Calculated properties

Within r2SCAN+rVV10, the reaction Ti-O + NH3 → Ti-NH2 + H-O of one molecule with one Ti-O bond in TiO₂ with an amorphous structure (attack on the Ti of an TiO5 unit at one 1.78 Å bond chosen for a low saddle point, leaving O shared by 2 Ti with a bridging angle of 131°) (remark: barely checked against measurements; a learned potential made the glass; other bonds change too; probably about 0.2 eV too low, to judge by coupled cluster on molecules; the search is unsure in glasses with a metal; the attacked bond doesn't fully break) is found to have an energy of the transition state with respect to the separated reactants (free molecule and glass) of 0.48 eV and an activation energy relative to the molecule's lowest-energy state next to the bond of 1.07 eV.
Within r2SCAN+rVV10, the reaction Ru(tmm)(CO)3 → Ru(tmm)(CO)2* + CO* (Ru(tmm)(CO)3 = tricarbonyl(trimethylenemethane)ruthenium) at a full inhibitor layer of methanethiol (bound by MeSH → CH3S* + ½ H2; 6.3 per nm²) on pristine Ru(0001) (1.57 nm² supercell) (remark: not checked against measurements; from a constrained structure, not a true saddle; the inhibitors move aside, over an unknown barrier; the top may be a constrained point on the way into the layer) is found to have a transition-state level, with the zero of energy at the separated reactants of 1.26 eV and a change in transition-state energy on inhibition, inhibited minus uninhibited, most favourable site on each surface of 5.20 eV.